| formula | space group | observed | theory | result |
|---|---|---|---|---|
| Cu3 Ga2 Sc1 | P6/mmm, no. 191 | - | r²SCAN | calculated density 7.01 g/cc; energy above the lowest-energy combination of other phases 84 meV per atom; cohesive energy (E_coh) 3.83 eV atom⁻¹; DOS(EF) 0.37 per eV per atom |
| C1 Cs2 F1 K1 O3 | C2, no. 5 | - | r²SCAN | calculated density 3.91 g/cc; energy above the lowest-energy combination of other phases 24 meV per atom; cohesive energy (E_coh) 4.52 eV atom⁻¹ |
| Ag1 Co1 F6 | P-1, no. 2 | - | r2SCAN+U | calculated density 4.74 g/cc |
| Al2 O4 Sr1 | C2, no. 5 | - | r²SCAN | calculated density 3.54 g/cc; energy above the lowest-energy combination of other phases 14 meV per atom; cohesive energy (E_coh) 6.21 eV atom⁻¹ |
| half-Heusler ScNiSb | - | - | r²SCAN | calculated density 6.67 g/cc; energy above the lowest-energy combination of other phases -239 meV per atom; cohesive energy (E_coh) 4.73 eV atom⁻¹ |
| As1 Ho4 S3 | Pm-3m, no. 221 | - | r²SCAN | calculated density 8.06 g/cc; energy above the lowest-energy combination of other phases -2 meV per atom; DOS(EF) 0.37 per eV per atom |
| Cr1 La1 O3 | Pnma, no. 62 | density 6.74 g/cm³ (perovskite) | r²SCAN | calculated density 6.76 g/cc; energy above the lowest-energy combination of other phases -128 meV per atom; cohesive energy (E_coh) 6.37 eV atom⁻¹ |
| Fe1 Ni1 Pt6 | P4/mmm, no. 123 | - | r²SCAN | calculated density 18.43 g/cc; energy above the lowest-energy combination of other phases 17 meV per atom; cohesive energy (E_coh) 5.62 eV atom⁻¹; DOS(EF) 0.92 per eV per atom |